Relaxed structures from a DFT study of the gas-phase protolysis NbF5 + CH3CH2OH → Nb(CH3CH2O)F4 + HF

They can include metastable forms and fragments. Learned potentials proposed many of the starting structures.

A free molecule (2 C, 4 F, 5 H, 1 Nb and 1 O atoms, singlet), relaxed in ωB97X-D3(BJ):
13
pbc="F F F"
Nb -1.064 -1.558 0.104
C 1.119 1.352 -0.669
H 2.013 0.769 -0.937
H 0.351 1.206 -1.445
H 1.391 2.418 -0.654
C 0.593 0.94 0.691
H 1.343 1.085 1.483
H -0.319 1.497 0.958
O 0.263 -0.459 0.701
F -2.182 -0.085 -0.278
F -0.142 -3.167 0.381
F -2.302 -2.082 1.382
F -1.066 -1.918 -1.717

The reactants' complex (2 C, 5 F, 6 H, 1 Nb and 1 O atoms, singlet), relaxed in ωB97X-D3(BJ):
15
pbc="F F F"
Nb -0.214 -1.384 1.421
F -1.021 -0.162 2.592
F 0.303 -2.737 2.55
F 1.396 -0.428 1.608
F 0.39 -1.984 -0.244
F -1.892 -2.121 1.051
C 0.962 1.312 -1.238
H 1.264 1.532 -2.273
H 1.716 0.654 -0.784
H 0.944 2.262 -0.68
C -0.4 0.648 -1.243
H -1.175 1.285 -1.696
H -0.384 -0.311 -1.775
O -0.847 0.319 0.099
H -1.044 1.115 0.611
